First-principles data

clean Ru(0001), reaction HfCp(NMe2)3 → Hf(C5H5)(NMe2)2* + NMe2* (HfCp(NMe2)3 = (cyclopentadienyl)tris(dimethylamido)hafnium) at a full inhibitor layer of (dimethylamino)dimethyl(octyl)silane (bound by SiMe2(nOct)(NMe2) → SiC12H28N* + ½ H2; 1.9 per nm²), less one molecule per cell,, surface cell area 1.57 nm², p = 10 Pa; transition-state theory on rev-vdW-DF2//r²SCAN+rVV10 (remark: not checked against measurements; the inhibitors move aside, over an unknown barrier; the reference layer relaxed to a lower form; with estimated vibrations); log10(k/s⁻¹) from the adsorbed state at 250 °C: -8.9
methylated amorphous SiO2 (a model of SiOCH), with 2.8 Si-CH3 and 1.4 OH per nm², carrying the product of O-H* + Mo(cht)(CO)3 → O-Mo(CO)3(cht·H)*, H2 adsorbed, 1.45 nm² cell; r²SCAN+rVV10 (remark: not checked against measurements; one patch of a glass that a learned potential made; the precursor's own reaction is doubtful; the slab may have a lower form); molecular ΔE$_{ads}$ (negative for binding): -0.07 eV
TiN(100) (clean surface), reaction Hf(OtBu)4 → Hf(OtBu)3* + OtBu* (Hf(OtBu)4 = tetrakis(tert-butoxo)hafnium), 1.78 nm² periodic slab model; optB88-vdW//r²SCAN+rVV10 (remark: not checked against measurements); reaction energy before product desorption, relative to the separated reactants: -2.57 eV
aminated monoclinic HfO$_2$(001) with 3.8 × 10¹⁴ cm⁻² bridging NH$_2$ and 3.8 × 10¹⁴ cm⁻² bridging OH, reaction C4H9S* + H* → BuSH at a full inhibitor layer of butanethiol (bound by BuSH + NH2* → C4H9S* + NH3; 3.8 per nm²), 1.06 nm² periodic slab model; r²SCAN+rVV10 (remark: the slab has a lower form); H–S separation at the saddle point for the bond that forms: 1.52 Å; d$_{TS}$(O–H) of the bond cleaved in the reaction: 1.40 Å; shorter of the two scissile sulfur–hafnium bond distances at the transition state: 2.80 Å; longer of the two scissile S–Hf bond lengths in the TS geometry: 3.83 Å; lower bound on the magnitude of the imaginary vibrational frequency at the transition state: 774 1/cm; ΔE$_{ZPE}$‡: -0.15 eV
clean Cu(111), reaction C4H9S* + H2 → Et2S + H* at a full inhibitor layer of diethyl sulfide (bound by Et2S → C4H9S* + ½ H2; 2.7 per nm²), surface cell area 1.48 nm², p = 10 Pa; transition-state theory on rev-vdW-DF2//r²SCAN+rVV10 (remark: r2SCAN+rVV10 missed its lab check on layers' densities and losses; other bonds change too); −k$_B$ d ln k$_{des}$/d(1/T) of the gaseous product at 250 °C: 0.62 eV; log10 k$_{des}$ (k$_{des}$ in s⁻¹) for the gaseous product at 250 °C: 11.6
bare W(110), reaction C3H7O* → C3H6 + OH* at a full inhibitor layer of isopropanol (bound by iPrOH → C3H7O* + ½ H2; 4.0 per nm²), 1.48 nm² cell; transition-state theory on rev-vdW-DF2//r²SCAN+rVV10 (remark: r2SCAN+rVV10 missed its lab check on layers' densities and losses; with estimated vibrations); Arrhenius activation energy for the forward reaction (250 °C): 0.94 eV; log10[k₊ (s⁻¹)] for the forward reaction at 250 °C: 4.4; log10 k$_r$ (reverse reaction, k$_r$ in s⁻¹) at 250 °C: 8.0